Computed values

Task: estimate the RPBE on rescaled r2SCAN geometries result for the N-O pair (interstitial N and interstitial O) in Al in Fm-3m (108-site supercell) (remark: not checked against measurements; takes r2SCAN's k-mesh correction, which is too large for this functional; the interaction reaches far, so further shells and periodic images may matter; only an order of magnitude, with no vibrational entropy).
Answer: base-10 logarithm of the mass-action constant for pair formation at 100 °C (dilute solution, concentrations per host atom) 5.1 and base-10 logarithm of the mass-action constant for pair formation at 400 °C (dilute solution, concentrations per host atom) 3.2